DFT (r2SCAN) run on Pd2IrTe2 [Ibam] finished: L* (CIELAB colour) = 78, a* coordinate in CIELAB color space = -2, b* (CIELAB color) = 4, C*ab = 5
DFT (r2SCAN) run on CaNb6Sn6 [P6/mmm, #191] finished: L* (CIELAB colour) = 74, a* coordinate in CIELAB color space = 4, b* (CIELAB color) = 2, C*ab = 4
DFT (r2SCAN) run on TaRhCu2 [I-4m2, #119] finished: L* (CIELAB colour) = 78, a* coordinate in CIELAB color space = -1, b* (CIELAB color) = 1, C*ab = 2
DFT (r2SCAN) run on ScZrPtGa [Amm2, #38] finished: L* (CIELAB colour) = 78, a* coordinate in CIELAB color space = -2, b* (CIELAB color) = 6, C*ab = 7
DFT (r2SCAN) run on Fe4NiRh5 [P4/mmm] finished: L* (CIELAB colour) = 81, a* coordinate in CIELAB color space = 1, b* (CIELAB color) = -2, C*ab = 3
DFT (r2SCAN) run on Zr2Ir5AlB2 [P4/mbm, #127] finished: L* (CIELAB colour) = 75, a* coordinate in CIELAB color space = -3, b* (CIELAB color) = 2, C*ab = 3
DFT (r2SCAN) run on Sc3Ga4Al2 [C2/m, #12] finished: L* (CIELAB colour) = 78, a* coordinate in CIELAB color space = 3, b* (CIELAB color) = 0.00, C*ab = 3
DFT (r2SCAN) run on TaNiPd6 [I4/mmm, #139] finished: L* (CIELAB colour) = 85, a* coordinate in CIELAB color space = 1, b* (CIELAB color) = 5, C*ab = 5
DFT (r2SCAN) run on La2Ag3ZnSn4 [P-4m2] finished: L* (CIELAB colour) = 79, a* coordinate in CIELAB color space = 1, b* (CIELAB color) = -1, C*ab = 1
DFT (r2SCAN) run on ZrNiIn [Pmma, #51] finished: L* (CIELAB colour) = 78, a* coordinate in CIELAB color space = -1, b* (CIELAB color) = 0.00, C*ab = 1
r2SCAN+rVV10 run on Ba3Y3MgSe8 [R-3m, #166] finished: L* (CIELAB colour) = 47, a* coordinate in CIELAB color space = -1, b* (CIELAB color) = -8, C*ab = 8
r2SCAN+rVV10 run on AlSnSe2 [I4/mcm, #140] finished: L* (CIELAB colour) = 60, a* coordinate in CIELAB color space = 7, b* (CIELAB color) = 2, C*ab = 7
DFT (r2SCAN) run on BaCa2Zn [P4mm, #99] finished: L* (CIELAB colour) = 84, a* coordinate in CIELAB color space = -2, b* (CIELAB color) = 14, C*ab = 14
DFT (r2SCAN) run on CaAu7Zn5 [Imm2, #44] finished: L* (CIELAB colour) = 90, a* coordinate in CIELAB color space = 0.00, b* (CIELAB color) = 3, C*ab = 3
DFT (r2SCAN) run on Rh9Ir2Cu [P4/mmm, #123] finished: L* (CIELAB colour) = 92, a* coordinate in CIELAB color space = 0.00, b* (CIELAB color) = 3, C*ab = 3
DFT (r2SCAN) run on MgPtO2 [Cmmm, #65] finished: L* (CIELAB colour) = 76, a* coordinate in CIELAB color space = 4, b* (CIELAB color) = 15, C*ab = 16